Relaxed structures from a DFT study of the reaction O-H* + Sn(dmamp)2 → O-Sn(dmamp)* + Hdmamp (first ligand exchange; dmamp = 1-dimethylamino-2-methyl-2-propoxo) on hydroxylated rutile SnO2(110), with 4.7 terminal OH and 4.7 bridging OH per nm²

They can include metastable forms and reference structures, such as a clean host or a free molecule. Learned potentials proposed many of the starting structures, and made any amorphous part.

A slab (C6H37NO109Sn49), relaxed in r2SCAN+rVV10 with the first 90 atoms held:
202
Lattice="11.7086 0 0 4.0184 10.9974 0 0 0 35" pbc="T T F"
H 0.828 0.143 6.003
H 3.453 1.976 6.006
H 6.062 3.806 6
H 8.692 5.643 6.003
H 11.317 7.475 6.007
H 13.927 9.304 6.001
O 2.922 1.295 6.444
O 5.537 3.125 6.444
O 8.164 4.962 6.444
O 10.786 6.794 6.445
O 13.402 8.622 6.445
O 4.319 10.459 6.444
H 6.565 1.755 6.693
H 9.187 3.588 6.692
H 11.807 5.422 6.694
H 2.718 7.256 6.695
H 5.341 9.089 6.694
H 7.963 10.921 6.693
O 7.095 1.01 7.107
O 9.716 2.843 7.107
O 12.337 4.676 7.109
O 3.249 6.51 7.108
O 5.871 8.343 7.108
O 8.492 10.176 7.108
O 9.669 0.12 8.24
O 12.29 1.953 8.241
O 3.202 3.786 8.242
O 5.824 5.619 8.24
O 8.445 7.452 8.241
O 11.066 9.284 8.242
Sn 2.659 1.777 8.392
Sn 5.279 3.61 8.392
Sn 7.901 5.443 8.391
Sn 10.522 7.275 8.392
Sn 13.143 9.109 8.392
Sn 4.056 10.942 8.392
Sn 8.5 1.793 8.464
Sn 11.122 3.626 8.466
Sn 2.034 5.459 8.466
Sn 4.655 7.292 8.465
Sn 7.277 9.125 8.466
Sn 9.898 10.958 8.466
O 4.719 1.633 8.638
O 7.339 3.466 8.635
O 9.961 5.299 8.638
O 12.582 7.132 8.639
O 3.494 8.965 8.635
O 6.116 10.798 8.637
O 7.262 0.776 9.745
O 9.883 2.609 9.745
O 12.504 4.442 9.746
O 3.417 6.274 9.745
O 6.038 8.107 9.745
O 8.659 9.94 9.746
O 11.658 0.071 10.449
O 2.571 1.904 10.45
O 5.192 3.738 10.449
O 7.813 5.571 10.449
O 10.434 7.403 10.45
O 13.055 9.236 10.45
Sn 1.314 0.911 11.747
O 5.114 1.058 11.712
Sn 3.936 2.744 11.747
O 7.735 2.891 11.712
Sn 6.556 4.577 11.747
O 10.356 4.724 11.713
Sn 9.178 6.41 11.747
O 12.977 6.557 11.713
Sn 11.799 8.243 11.747
O 3.89 8.39 11.713
Sn 14.42 10.076 11.748
O 6.511 10.223 11.714
Sn 7.173 0.905 11.802
Sn 9.794 2.737 11.802
Sn 12.415 4.57 11.802
Sn 3.328 6.403 11.802
Sn 5.949 8.236 11.802
Sn 8.57 10.069 11.802
O 9.226 0.759 11.857
O 11.847 2.592 11.857
O 2.76 4.425 11.857
O 5.381 6.258 11.858
O 8.002 8.091 11.858
O 10.623 9.924 11.857
O 2.657 1.782 13.054
O 5.278 3.615 13.054
O 7.899 5.448 13.054
O 10.52 7.281 13.055
O 13.141 9.114 13.055
O 4.054 10.947 13.054
O 7.121 0.971 13.845
O 9.749 2.808 13.845
O 12.366 4.641 13.848
O 3.277 6.475 13.848
O 5.903 8.31 13.85
O 8.52 10.135 13.85
O 9.644 0.164 15.044
O 12.261 1.999 15.049
O 3.177 3.833 15.047
O 5.798 5.664 15.043
Sn 11.697 0.018 15.096
Sn 8.469 1.845 15.141
Sn 2.609 1.854 15.097
Sn 5.231 3.685 15.103
Sn 7.847 5.516 15.109
Sn 4.623 7.345 15.15
Sn 10.469 7.348 15.101
O 8.416 7.494 15.06
Sn 13.092 9.183 15.099
O 11.037 9.326 15.051
Sn 5.84 0.009 15.155
O 4.668 1.699 15.186
O 7.29 3.529 15.187
Sn 11.086 3.68 15.155
O 9.905 5.363 15.19
Sn 13.708 5.512 15.156
O 12.529 7.196 15.19
O 3.442 9.029 15.189
Sn 7.244 9.181 15.167
O 6.064 10.865 15.185
O 7.216 0.852 16.435
O 9.817 2.699 16.452
O 12.441 4.526 16.454
O 3.365 6.354 16.453
O 5.986 8.178 16.453
O 8.605 10.025 16.469
O 11.615 0.135 17.149
O 2.53 1.979 17.146
O 5.155 3.811 17.156
O 7.756 5.62 17.178
O 10.385 7.454 17.16
O 13.007 9.301 17.155
O 6.468 10.288 18.249
O 5.102 1.139 18.285
O 7.683 2.939 18.341
O 10.306 4.787 18.297
O 12.938 6.628 18.283
O 3.852 8.455 18.285
Sn 1.283 0.959 18.417
Sn 3.905 2.799 18.432
Sn 9.133 6.457 18.443
Sn 11.761 8.285 18.433
Sn 14.391 10.118 18.429
Sn 7.14 0.952 18.474
Sn 9.745 2.801 18.511
Sn 6.509 4.61 18.48
Sn 12.358 4.644 18.511
Sn 3.283 6.465 18.508
Sn 5.903 8.309 18.507
Sn 8.516 10.159 18.549
O 9.218 0.794 18.607
O 2.708 4.466 18.641
O 10.589 9.947 18.638
O 11.817 2.629 18.662
O 5.357 6.31 18.67
O 7.976 8.135 18.684
O 2.687 1.715 19.765
O 5.216 3.647 19.771
O 7.925 5.403 19.824
O 10.543 7.238 19.803
O 13.164 9.077 19.795
O 4.085 10.909 19.793
H 3.244 0.948 20.153
H 8.444 4.649 20.227
H 11.06 6.484 20.213
H 13.681 8.325 20.206
H 4.613 10.155 20.193
O 7.031 1.041 20.498
O 9.379 3.167 20.478
O 12.018 5.041 20.473
O 2.939 6.875 20.468
O 5.591 8.749 20.47
O 8.199 10.651 20.474
H 5.241 3.087 20.693
H 6.431 9.089 20.817
H 7.709 1.637 20.858
H 10.201 3.42 20.921
H 12.844 5.334 20.885
H 3.765 7.169 20.88
H 3.543 4.587 21.592
O 4.958 2.296 21.804
H 2.423 3.25 21.8
Sn 5.485 0.227 21.951
H 2.129 1.355 21.978
C 3.169 3.855 22.31
H 5.892 10.71 22.564
H 5.683 4.699 22.7
C 2.134 0.729 22.864
C 4.333 3.023 22.856
H 2.682 4.402 23.122
N 3.457 0.719 23.485
C 5.366 3.979 23.458
H 1.368 1.094 23.563
H 6.245 3.424 23.793
C 3.9 2.033 23.963
H 7.218 9.764 24.193
H 4.954 4.534 24.305
H 4.773 1.842 24.595
H 3.132 2.499 24.6
C 7.498 10.745 24.578
H 8.503 10.68 24.995
H 2.779 0.023 25.378
